DFT results

formula	symmetry	system	theory	remark	defect formation energy [eV]
ordered BiSbSe0.5Te2.5	-	neutral Se antisite on the Bi site (Se_Bi) (next to 1 Se and 5 Te) in a sheet, 20-atom cell, μi = μi(pure element)	PBE	doubtful: it includes the strain energy of another functional's geometry	1.2
trigonal PtS2Se2Sn	P3m1, trigonal	neutral Sn antisite on the Se site (Sn_Se) (next to 3 Pt), 24-atom cell, μi = μi(pure element)	PBE+D3(BJ)	-	0.5
Ga4PAs3	Amm2	neutral P-on-Ga antisite (next to 4 As), under -1.5% of biaxial strain in the (001) plane, 48-atom cell, from the pure elements	PBEsol+D3(BJ)	doubtful: it includes the strain energy of another functional's geometry	2.5
Cu3Au-type Ir3V	-	neutral Ir antisite on the vanadium site (Ir_V), 32-atom cell, V-rich growth conditions	PBEsol	-	3.0
tetragonal Al4Sr	I4/mmm, tetragonal	neutral N interstitial (N_i), 25-atom cell, Sr-rich growth conditions	PBEsol+D3(BJ)	doubtful: it includes the strain energy of another functional's geometry	-1.2
monoclinic C2GaV	Cm, monoclinic	neutral missing C atom (Va_C) (site 8 of 10), 40-atom cell, μi = μi(pure element)	AM05	doubtful: it includes the strain energy of another functional's geometry	-0.2
monoclinic Hf2N4Zr	Pm, monoclinic	neutral native N interstitial (N_i), 28-atom cell, μi = μi(pure element)	vdW-DF	doubtful: it includes the strain energy of another functional's geometry	1.7
HfPt2Se6	P-3m1	neutral O interstitial, 36-atom cell, from the pure elements	PBE+D3(BJ)	doubtful	-1.1
PtSSe	P3m1	neutral Pt vacancy (site 3 of 4), 36-atom cell, from the pure elements	MACE-MPA-0 (machine-learned potential)	doubtful: it includes the strain energy of another functional's geometry	1.7
cubic NiSiV	F-43m, cubic	neutral missing Ni atom (Va_Ni), 24-atom cell, μi = μi(pure element)	PBE	-	0.5
tetragonal ordered Zn2Ge0.5Si0.5O4	I-4, tetragonal	neutral native Zn interstitial (Zn_i), 28-atom cell, μi = μi(pure element)	MACE-MPA-0 (machine-learned potential)	-	3.3
orthorhombic Mo2S8TaTi	Pmm2, orthorhombic	neutral missing S atom (V_S) (next to 2 Mo and 1 Ti), 24-atom cell, μi = μi(pure element)	PET-OMat-S (machine-learned potential)	doubtful: it includes the strain energy of another functional's geometry	2.2
monoclinic ordered Ge0.5Si0.5O2	P2_1, monoclinic	neutral missing O atom (V_O) (site 1 of 4), 24-atom cell, μi = μi(pure element)	PBE+D3	doubtful: it includes the strain energy of another functional's geometry	2.9
AgCuIn2S4	I-4	neutral In vacancy (site 1 of 2), 32-atom cell, from the pure elements	RPBE+D3	doubtful: it includes the strain energy of another functional's geometry	3.6
MnP-type PdSi	Pnma	neutral Pd vacancy, 32-atom cell, Si-rich	PET-OMat-S (machine-learned potential)	-	1.0
orthorhombic ordered Hf0.75Ti0.25O2	C222, orthorhombic	neutral missing Hf atom (V_Hf) (site 2 of 2), 36-atom cell, μi = μi(pure element)	MACE-MPA-0+D3(BJ) (machine-learned potential)	-	15.9
1T-NiTe2	P-3m1	neutral Ni-on-Te antisite, 27-atom cell, Ni-rich	PW91	doubtful: it includes the strain energy of another functional's geometry	2.4
hexagonal MoSe4Ti	P-6m2, hexagonal	neutral missing Ti atom (V_Ti), 24-atom cell, μi = μi(pure element)	PET-MAD-S 1.6 (machine-learned potential)	doubtful: it includes the strain energy of another functional's geometry	5.0
MgV2O6	C2/m	neutral Mg-on-V antisite, 27-atom cell, from the pure elements	TPSS	doubtful: it includes the strain energy of another functional's geometry	4.5
trigonal ordered W0.5Mo0.5STe	P3m1, trigonal	neutral missing Mo atom (V_Mo), 24-atom cell, μi = μi(pure element)	rev-vdW-DF2	-	3.4
tetragonal ordered Sn0.5Si0.5S2	P-4m2, tetragonal	neutral missing Si atom (V_Si), 24-atom cell, μi = μi(pure element)	r2SCAN+rVV10	doubtful	5.5
Ga2AsSb	R3m	neutral Sb vacancy (site 1 of 2), 32-atom cell, from the pure elements	PBEsol	-	2.3
triclinic PbSe2Sn	P1, triclinic	neutral Se antisite on the Pb site (Se_Pb) (site 3 of 3), 24-atom cell, μi = μi(pure element)	r2SCAN	doubtful: it includes the strain energy of another functional's geometry	2.3
SrAl4O7	C2/c	neutral Al vacancy (site 2 of 2), 24-atom cell, from the pure elements	r2SCAN	doubtful: it includes the strain energy of another functional's geometry	13.5
beta-manganese dioxide	-	neutral missing O atom (V_O), 24-atom cell, O-rich growth conditions	PBEsol	-	3.0
trigonal ordered AlP0.5As0.5	P3m1, trigonal	neutral P antisite on the Al site (P_Al) (site 3 of 6), 48-atom cell, μi = μi(pure element)	MACE-MPA-0 (machine-learned potential)	-	2.0
rhombohedral silver tantalate (AgTaO3)	R-3c, rhombohedral	neutral missing Ag atom (V_Ag), 40-atom cell, μi = μi(pure element)	PET-OMat-S (machine-learned potential)	-	-0.2
Mo4SSe7	P3m1	neutral H interstitial, 36-atom cell, from the pure elements	LDA	doubtful: it includes the strain energy of another functional's geometry	0.8
orthorhombic CNTi2	Pmm2, orthorhombic	neutral native N interstitial (N_i), 32-atom cell, μi = μi(pure element)	LDA	doubtful: it includes the strain energy of another functional's geometry	-1.7
orthorhombic ordered CdTe0.5Se0.5	C222, orthorhombic	neutral Cd antisite on the Te site (Cd_Te), biaxial ε∥ = -3.6% in (110) ({100} in cubic indices), 32 atoms/cell, μi from the pure elements	r2SCAN	doubtful: it includes the strain energy of another functional's geometry	2.4
orthorhombic barium chloride	Pnma, orthorhombic	neutral missing Ba atom (V_Ba), 24-atom cell, Cl-rich growth conditions	MACE-MPA-0 (machine-learned potential)	-	0.4
HfZr3Ti2N6	Cm	neutral N vacancy (next to 2 Hf, 2 Ti and 2 Zr), 36-atom cell, from the pure elements	r2SCAN	doubtful: it includes the strain energy of another functional's geometry	3.4